Calculated properties

1. pyrochlore Y2Zr2O7: r2SCAN bulk modulus B 177 GPa
2. Rb3Au3Zn4 [P-3m1, #164]: LDA bulk modulus B 34 GPa
3. Fe3Co2Ir3 [R-3m]: r2SCAN bulk modulus B 238 GPa
4. WIrB4 [P-6m2]: r2SCAN bulk modulus B 316 GPa
5. InGa2Al10Sb11As2 [C2, #5]: r2SCAN bulk modulus B 57 GPa
6. AgCu2TaTeSe3 [Cm, #8]: r2SCAN bulk modulus B 31 GPa
7. CuTaSe2 [P63mc]: r2SCAN bulk modulus B 112 GPa
8. CaMg [Pm-3m, #221]: PBEsol bulk modulus B 27 GPa
9. Na3SnBi2 [Pmma, #51]: r2SCAN+rVV10 bulk modulus B 34 GPa
10. Sc5S4Cl2 [P3m1, #156]: r2SCAN bulk modulus B 40 GPa
11. Sr3LaNi4H12 [Im-3m, #229]: r2SCAN bulk modulus B 93 GPa
12. Be2Mn2Al3Ir5Se16 [P2/m, #10]: r2SCAN bulk modulus B 88 GPa